DFT results

Compound; Case; Theory; Remark; Result
amorphous In-Zn oxide (In:Zn = 1:2); "Zn atom (bonded to 4 O; 3.21 Å from the defect) at interstitial H (charge -1; as a hydroxyl; nearest metals Zn at 2.5 Å, In at 2.8 Å, Zn at 2.9 Å, Zn at 3.1 Å and In at 3.1 Å)"; HSE06 on r2SCAN geometries; "such values missed their lab check; a learned potential made the glass; it may ionize in a larger cell; metals trap two of the electrons, and in HSE06 such forms are almost never as stable as charge +1"; ⁶⁷Zn quadrupolar coupling constant C_Q -24.7 MHz
a-In-Zn-O (cation ratio In:Zn = 1:3); "Zn atom (bonded to 4 O; 3.63 Å from the defect) at an O vacancy holding one H (charge -1; as H on metal; the missing O was bonded to 1 In and 3 Zn; nearest metals In at 1.7 Å, Zn at 1.9 Å, Zn at 2.0 Å, Zn at 2.2 Å and Zn at 3.1 Å)"; HSE06 on r2SCAN geometries; "such values missed their lab check; a learned potential made the glass; it may ionize in a larger cell; metals trap two of the electrons, and in HSE06 such forms are almost never as stable as charge +1; the sign means little, as η is near 1"; ⁶⁷Zn quadrupolar coupling constant C_Q -20.5 MHz
amorphous In-Ga-Zn-O (In:Ga:Zn = 3:1:1); Zn atom (bonded to 4 O at 1.89 to 2.03 Å), defect-free, quenched sample 6; r2SCAN with semicore states; "such values missed their lab check; a learned potential made the glass"; ⁶⁷Zn quadrupolar coupling constant C_Q 28.5 MHz
a-Ga-Zn-O (cation ratio Ga:Zn = 1:2); "Zn atom (bonded to 4 O; 3.54 Å from the defect) at interstitial H (charge -1; as H on metal; nearest metals Zn at 1.6 Å, Zn at 1.8 Å, Ga at 3.2 Å, Ga at 3.4 Å and Zn at 3.5 Å)"; r²SCAN; "such values missed their lab check; a learned potential made the glass; usually not the lowest form at this charge; includes a lasting rearrangement of the glass"; "⁶⁷Zn quadrupolar coupling constant C_Q 20.9 MHz; quadrupolar asymmetry 0.78"
a-In-Zn-O (cation ratio In:Zn = 1:5); "Zn atom (bonded to 5 O; 3.67 Å from the defect) at an O vacancy (charge +2; the missing O was bonded to 1 In and 3 Zn; nearest metals Zn at 2.4 Å, Zn at 2.5 Å, Zn at 2.7 Å, Zn at 3.1 Å and In at 3.1 Å)"; LAK on r2SCAN geometries; "such values missed their lab check; a learned potential made the glass; includes a lasting rearrangement of the glass"; ⁶⁷Zn quadrupolar coupling constant C_Q -20.0 MHz
a-Ga-Zn-O (cation ratio Ga:Zn = 1:5); "Zn atom (bonded to 4 O; 3.89 Å from the defect) at an O vacancy holding one H (charge +1; as H on metal; the missing O was bonded to 1 Ga and 3 Zn; nearest metals Zn at 1.7 Å, Zn at 2.1 Å, Zn at 2.2 Å, Ga at 3.0 Å and Zn at 3.4 Å)"; r²SCAN; "such values missed their lab check; a learned potential made the glass"; "⁶⁷Zn quadrupolar coupling constant C_Q 17.7 MHz; quadrupolar asymmetry 0.76"
amorphous In-Zn oxide (In:Zn = 1:1); "Zn atom (bonded to 4 O; 3.70 Å from the defect) at an O vacancy (charge 0; the missing O was bonded to 2 In and 2 Zn; nearest metals Zn at 1.7 Å, In at 1.8 Å, In at 2.1 Å, Zn at 2.3 Å and Zn at 3.0 Å)"; HSE06 on r2SCAN geometries; "such values missed their lab check; a learned potential made the glass"; ⁶⁷Zn quadrupolar coupling constant C_Q 23.9 MHz
amorphous In-Zn oxide (In:Zn = 2:1); "Zn atom (bonded to 4 O; 3.23 Å from the defect) at interstitial H (charge -1; as a hydroxyl; nearest metals In at 2.4 Å, In at 2.7 Å, In at 2.7 Å, In at 2.8 Å and Zn at 2.8 Å)"; LAK on r2SCAN geometries; "such values missed their lab check; a learned potential made the glass; the structure isn't a minimum in HSE06; it may ionize in a larger cell; metals trap two of the electrons, and in HSE06 such forms are almost never as stable as charge +1"; ⁶⁷Zn quadrupolar coupling constant C_Q 23.5 MHz
amorphous In-Ga-Zn-O (In:Ga:Zn = 1:3:6); "Zn atom (bonded to 4 O; 3.99 Å from the defect) at interstitial H (charge +1; as a hydroxyl; nearest metals Ga at 2.4 Å, Ga at 2.5 Å, Zn at 2.6 Å, Zn at 2.7 Å and Ga at 2.9 Å)"; LAK on r2SCAN geometries; "such values missed their lab check; a learned potential made the glass"; ⁶⁷Zn quadrupolar coupling constant C_Q -22.7 MHz
amorphous In-Ga-Zn-O (In:Ga:Zn = 2:1:3); "Zn atom (bonded to 4 O; 3.94 Å from the defect) at an O vacancy (charge 0; the missing O was bonded to 3 In; nearest metals In at 1.9 Å, In at 2.0 Å, In at 2.6 Å, Ga at 2.7 Å and Ga at 3.2 Å)"; HSE06 on r2SCAN geometries; "such values missed their lab check; a learned potential made the glass"; ⁶⁷Zn quadrupolar coupling constant C_Q 12.3 MHz
amorphous In-Ga-Zn-O (In:Ga:Zn = 5:1:6); "Zn atom (bonded to 3 O; to 4 O without the defect; 2.69 Å from the defect) at an O vacancy (charge 0; the missing O was bonded to 2 In and 2 Zn; nearest metals In at 1.7 Å, Zn at 1.7 Å, In at 2.4 Å, Zn at 2.7 Å and Zn at 3.1 Å)"; r²SCAN; "such values missed their lab check; a learned potential made the glass"; "⁶⁷Zn quadrupolar coupling constant C_Q 46.4 MHz; quadrupolar asymmetry 0.31"
amorphous In-Ga-Zn oxide (In:Ga:Zn = 1:1:2); "Zn atom (bonded to 3 O; 3.58 Å from the defect) at an O vacancy (charge 0; the missing O was bonded to 2 Ga and 1 Zn; nearest metals Ga at 1.5 Å, Ga at 1.7 Å, Zn at 2.0 Å, Zn at 3.5 Å and Ga at 3.6 Å)"; LAK on r2SCAN geometries; "such values missed their lab check; a learned potential made the glass"; ⁶⁷Zn quadrupolar coupling constant C_Q 54.5 MHz
a-Ga-Zn-O (cation ratio Ga:Zn = 2:1); Zn atom (bonded to 4 O at 1.92 to 2.07 Å), defect-free, quenched sample 4; LAK on r2SCAN geometries; "such values missed their lab check; a learned potential made the glass"; ⁶⁷Zn quadrupolar coupling constant C_Q 23.9 MHz
InGaZnO4 (amorphous); "Zn atom (bonded to 4 O; to 5 O without the defect; 2.36 Å from the defect) at an O vacancy (charge +2; the missing O was bonded to 1 In and 2 Zn; nearest metals Zn at 2.0 Å, In at 2.2 Å, Zn at 2.4 Å, Ga at 2.7 Å and Ga at 2.7 Å)"; r²SCAN; "such values missed their lab check; a learned potential made the glass"; "⁶⁷Zn quadrupolar coupling constant C_Q -13.6 MHz; quadrupolar asymmetry 0.77"
a-Ga-Zn-O (cation ratio Ga:Zn = 1:1); "Zn atom (bonded to 4 O; 2.68 Å from the defect) at an O vacancy holding one H (charge -1; as H on metal; the missing O was bonded to 1 Ga and 3 Zn; nearest metals Ga at 1.8 Å, Zn at 2.6 Å, Zn at 2.6 Å, Zn at 2.7 Å and Ga at 2.8 Å)"; LAK on r2SCAN geometries; "such values missed their lab check; a learned potential made the glass; metals trap two of the electrons; includes a lasting rearrangement of the glass"; ⁶⁷Zn quadrupolar coupling constant C_Q 31.1 MHz
amorphous In-Ga-Zn-O (In:Ga:Zn = 2:3:1); Zn atom (bonded to 4 O at 1.95 to 2.05 Å), defect-free, quenched sample 7; r2SCAN with semicore states; "such values missed their lab check; a learned potential made the glass"; ⁶⁷Zn quadrupolar coupling constant C_Q -12.0 MHz